Crystal & Case & Theory & Remark & E$_{seg}$ at the most favorable segregation site, relative to a substitutional site in bulk Ru (negative if bound) [eV] \\
\hline
Al at the (11$\bar{2}$1)[1$\bar{1}$00] symmetric tilt grain boundary of hcp Ru & solute concentration at the boundary of 1 atom/0.84 nm² & RPBE & the same calculation in r2SCAN missed its lab check & -0.53 \\